DFT results

TaNbO3Se [P31m]
functional: vdW-DF-C09
remark: doubtful: it includes the strain energy of another functional's geometry
mixing enthalpy with respect to P3m1 Ta₂O₃Se and P3m1 Nb₂O₃Se: -4.562 meV/atom